Computed values

V_O defect in the interface region of a-HfO$_{2}$ on a-Al$_{2}$O$_{3}$, a-HfO$_{2}$ side, 1.9 Å from interface 1, site with 3 Hf nearest neighbors
functional: HSE06
remark: one site in one model; a metastable level; this method missed its lab check
thermodynamic charge-state transition energy (+1/0) measured from the valence band top of amorphous HfO$_{2}$: 3.94 eV
(+1/0) charge transition level below the CBM of amorphous HfO$_{2}$: 1.61 eV
thermodynamic charge-state transition energy (+1/0) measured from the valence band top of amorphous Al$_{2}$O$_{3}$: 4.10 eV
(+1/0) charge transition level below the CBM of amorphous Al$_{2}$O$_{3}$: 1.33 eV
thermodynamic charge-state transition energy (0/-1) measured from the valence band top of amorphous HfO$_{2}$: 4.45 eV
(0/-1) charge transition level below the CBM of amorphous HfO$_{2}$: 1.10 eV

extra O atom at an interstitial site near the amorphous HfO$_{2}$/amorphous SiO$_{2}$ interface, within amorphous HfO$_{2}$, 3.4 Å off interface 2, attached to 2 O in charge state q = +2, to 4 Hf in charge state q = -2
functional: TASK
remark: one site in one model; one charge is only metastable; the glass itself may hold the carrier; its depth differs with its charge; the same calculation in HSE06 missed its lab check
thermodynamic charge-state transition energy (+1/0) measured from the valence band top of amorphous HfO$_{2}$: -0.59 eV